* Si, rhenium at an interstitial site, charge -1, spin 1, about Td symmetry, nucleus: Si with 4 Si at 2.35 to 2.38 Å and 1 Re at 2.71 Å, 2.71 Å from the atom with the most spin, mean of 6 alike: r2SCAN on HSE06 geometries (remark: sensitive to the k-mesh) net spin within the atom's Voronoi cell 0.008 electrons
* monoclinic HfO2 in P21/c, Mo on Hf's site, charge -2, spin 1, about C1 symmetry, nucleus: Hf with 7 O at 1.99 to 2.28 Å, 3.93 Å from the atom with the most spin: DD-PBE0 on HSE06 geometries (remark: this charge is never the stable one) net spin within the atom's Voronoi cell 0.007 electrons
* 4H-SiC in P6_3mc, #186, iron at an interstitial site, 4H polytype, charge -1, spin 1/2, about C1 symmetry, nucleus: Si with 4 C at 1.88 to 2.03 Å and 1 Fe at 2.19 Å, 2.19 Å from the atom with the most spin: PBEsol on HSE06 geometries net spin within the atom's Voronoi cell 0.015 electrons